Calculated properties

## RuPt₃(110) surface (No. 123), 9.7-Å-thick slab
DFT (PBEsol) results
work function φ: 5.57 eV

## CdZnSeTe(010) surface (No. 9), 4.3-Å-thick slab
DFT (PBEsol) results
electron affinity χ: 3.42 eV

## PdIn₂(010) surface (No. 70), 7.4-Å-thick slab
BEEF-vdW results
N(E) within ~0.2 eV of E_F: 0.439 states/eV per atom

## PtCd2Ag2 (Cm)
AM05 results
N(E) within ~0.4 eV of E_F: 0.322 states/eV per atom

## CaAu₄Ag₂(101) surface (No. 139), 8.5-Å-thick slab
DFT (PBEsol) results
work function φ: 4.74 eV

## HfTa₃C₂ (No. 194), neutral C vacancy, simulation box of 48 atoms
r2SCAN meta-GGA results
avg. 1NN radial relaxation around the defect (+ outward, − inward): 0.011 Å
largest atomic shift in the host crystal: 0.061 Å

## Zr₆Mo₃W (No. 38)
PET-MAD-S 1.6 (machine-learned potential) results
K_0: 93 GPa

## SiSTe (No. 14)
rev-vdW-DF2 results
cell volume per atom: 28.7 Å³ per atom

## Zr₂Ti₂VN₅ (No. 107)
PET-OMat-S (machine-learned potential) results
cell volume per atom: 10.7 Å³ per atom

## ScAg5 (P4/mmm), Au substituting for Ag (next to 10 Ag), 1 in 20
HSE06 hybrid DFT results
ΔE_sub: -0.16 eV

## Ag2Au3In (C2)
DFT (PBEsol) results
N(E) within ~0.4 eV of E_F: 0.308 states/eV per atom
energy of mixing ΔE_mix (reference states: Ag₅In and Au₅In, both in space group R32): -39.30 meV/atom

## BaGaSnSb3 (P21/m)
HSE06 hybrid DFT results
calculated E_gap: 0.00 eV

## RuFeRhGa (No. 216)
r2SCAN meta-GGA results
Debye characteristic temperature from elastic data: 462.2 K

## WAl₁₂ (No. 204), Ti incorporated on the Al sublattice, with 8.33% titanium
HISS+SOC results
N(E) within ~0.4 eV of E_F: 0.332 states/eV per atom

## SrPtAs, (11-20) film, about 11 Å thick (on the ordered crystal's own axes), with Ba for the outermost Sr
MS1 results
N(E) within ~0.2 eV of E_F: 0.431 states/eV per atom

## NbV5C4 (P4/m)
DFT-LDA results
cell volume per atom: 9.4 Å³ per atom

## BaInP(110) surface (No. 129), 9.6-Å-thick slab
HSE06 hybrid DFT results
remark: doubtful: it includes the strain energy of another functional's geometry
specific surface energy: 0.28 J/m2

## HfTiNi2Cu2Ga2 (P-4m2), neutral Hf-on-Cu antisite, 32-atom cell, from the pure elements
mBEEF results
remark: doubtful: it includes the strain energy of another functional's geometry
formation enthalpy: 1.37 eV

## La₇RuPt₄ (No. 8), Ni incorporated on the Pt sublattice (site 4 of 4), substituted fraction x = 1/12
r2SCAN meta-GGA results
N(E) within ~0.4 eV of E_F: 0.730 states/eV per atom

## BaPtSn3 (I4mm), Ga substituting for Sn (8-fold site), 1 in 15
HSE06 hybrid DFT results
N(E) within ~0.4 eV of E_F: 0.298 states/eV per atom

## NiAl8 (I4/mmm), Si substituting for Al (next to 11 Al and 1 Ni), 1 in 24
OFR2 results
N(E) within ~0.4 eV of E_F: 0.390 states/eV per atom

## UCoP2 (P4/nmm), (100) surface, 7.3 Å film
SCAN+rVV10 results
remark: doubtful
calculated E_gap: 0.00 eV

## Zr₄CuGa(101) surface (No. 124), 6.1-Å-thick slab
r2SCAN meta-GGA results
work function φ: 3.57 eV

## CrSeBr (No. 59), ultrathin sheet, 2-layer slab
HSE06 hybrid DFT results
valence band maximum below the vacuum level: 6.66 eV

## NaZnSO₄F (No. 15), Se incorporated on the O sublattice (site 2 of 2), substituted fraction x = 1/16
HSE06 hybrid DFT results
calculated maximum gap around the Fermi energy: 4.537 eV
calculated energy of the lowest unoccupied state relative to the highest occupied state: 4.537 eV

## CoPt2Cu2 (R3m), (11-20) surface, 5.3 Å film
DFT (PBEsol) results
specific surface energy: 2.18 J/m2

## Pb₂SnS₂Te(11-20) surface (No. 164), 8.5-Å-thick slab
r2SCAN meta-GGA results
specific surface energy: 0.17 J/m2

## FrCoF₃ (No. 194)
DFT (PBEsol) results
N(E) within ~0.4 eV of E_F: 0.623 states/eV per atom
DOS spin polarization near E_F: -99.99 %
maximum local spin moment: 2.585 μB

## ZrTaAlC (No. 44)
SOGGA results
N(E) within ~0.4 eV of E_F: 0.331 states/eV per atom

## Pr₂Pt₂In (No. 127)
PBEsol+SOC results
N(E) within ~0.2 eV of E_F: 3.217 states/eV per atom
maximum local spin moment: 1.809 μB
maximum absolute local orbital moment: 1.663 μB

## Ta₂VRh (No. 131), W incorporated on the Ta sublattice, substituted fraction x = 1/16
DFT (PBEsol) results
N(E) within ~0.4 eV of E_F: 0.916 states/eV per atom

## CuSiO3 (Pmma), Te substituting for Cu, 1 in 8
HSE06 hybrid DFT results
remark: not the ground state
calculated energy of the lowest unoccupied state relative to the highest occupied state: 0.260 eV
total spin moment m_s of the cell: 5 μB
maximum local spin moment: 0.767 μB